Compound; Space group; System; Theory; Result
Al2AsSb; R-3m, No. 166; -; DFT (PBEsol); "density of states within about 0.2 eV of the Fermi level 0.376 states/eV per atom; mean Fermi velocity 8.511 10⁵ m/s; shear modulus (Hill average) 35.70 GPa; Young's modulus (Hill average) 92.80 GPa; elastic constant C11 122.4 GPa; elastic constant C12 53.08 GPa"
Zr3Cu4Ge2; P-62m, No. 189; -; r2SCAN meta-GGA; density of states within about 0.2 eV of the Fermi level 0.344 states/eV per atom
LaCo2Al; R-3m; -; rSCAN; "density of states within about 0.2 eV of the Fermi level 0.657 states/eV per atom; mean Fermi velocity 3.612 10⁵ m/s; spin polarisation near the Fermi level -9.33 %; largest spin moment on one atom 1.581 μB"
Ag4Pt2GaGe; P-6m2; -; DFT (PBEsol); density of states within about 0.2 eV of the Fermi level 0.427 states/eV per atom
ZrTiN2; R-3m; -; DFT (PBEsol); "density of states within about 0.2 eV of the Fermi level 0.386 states/eV per atom; mean Fermi velocity 6.923 10⁵ m/s; Drude plasma energy (mean over directions) 7.586 eV; Drude plasma energy (in the basal plane) 7.484 eV; Drude plasma energy (along c) 7.785 eV; resistivity times mean free path, ρλ (mean over directions) 6.837 10⁻¹⁶ Ω m²"
CdSc2Ag; P4/mmm, No. 123; in the unit cell of CdY2Ag; HSE06 hybrid DFT; "density of states within about 0.2 eV of the Fermi level 0.680 states/eV per atom; mean Fermi velocity 5.019 10⁵ m/s"
ZrC2; P6/mmm, No. 191; in the unit cell of ZrB2; HSE06 hybrid DFT; "density of states within about 0.2 eV of the Fermi level 0.273 states/eV per atom; mean Fermi velocity 9.383 10⁵ m/s"
nickel(II) telluride (NiTe); R-3m, No. 166; +1% strain applied along the [1-100] axis; r²SCAN-L; "density of states within about 0.2 eV of the Fermi level 0.700 states/eV per atom; mean Fermi velocity 4.854 10⁵ m/s"